First-principles data

With hybrid DFT (HSE06), we obtain for an As vacancy defect in zinc-blende GaAs (charge 0, spin 1/2, about Cs symmetry, nucleus: As with 4 Ga at 2.44 to 2.48 Å, 2.48 Å from the atom with the most spin, mean of 2 alike) (remark: this charge is never the stable one; the isotropic part lacks core polarization; in a test radical the isotropic part was over 25% off the all-electron value) a principal ⁷⁵As hyperfine value (smallest in size) of 104 MHz, a principal ⁷⁵As hyperfine value (middle in size) of 109 MHz and a principal ⁷⁵As hyperfine value (largest in size) of 159 MHz.
Calculations on As on Si's site next to Mg on Si's site in alpha-quartz SiO2 [P3221] (charge 0, spin 1/2, about C1 symmetry, nucleus: As with 4 O at 1.62 to 1.70 Å, part of the defect, 4.19 Å from the atom with the most spin) with hybrid DFT (HSE06) (remark: HSE06, which gave the structure, may spread the hole too far; the isotropic part lacks core polarization; in a test radical the isotropic part was over 25% off the all-electron value) yield a principal ⁷⁵As hyperfine value (smallest in size) of -2.03 MHz, a principal ⁷⁵As hyperfine value (middle in size) of -2.36 MHz and a principal ⁷⁵As hyperfine value (largest in size) of -2.41 MHz.